r2SCAN gives Ca4AsCl5 (space group C2/m) a ρ of 2.43 g/cm3, a decomposition energy (negative if stable) of 16 meV/atom and a cohesive energy Ec of 4.20 eV/atom.
r2SCAN gives cubic NiAs2 a ρ of 7.29 g/cm3, a decomposition energy (negative if stable) of 18 meV/atom, a cohesive energy Ec of 3.73 eV/atom and a total density of states (TDOS) at EF of 0.22 per eV per atom. Measurements on it find a density of 7.24 g/cm³ (pyrite, 298 K).
r2SCAN+rVV10 gives K4MgBr6 (space group No. 167) a ρ of 3.15 g/cm3, a decomposition energy (negative if stable) of 0 meV/atom and a cohesive energy Ec of 3.22 eV/atom.
r2SCAN gives HfCuGe (space group No. 62) a ρ of 11.09 g/cm3, a decomposition energy (negative if stable) of 16 meV/atom, a cohesive energy Ec of 5.25 eV/atom and a total density of states (TDOS) at EF of 0.40 per eV per atom.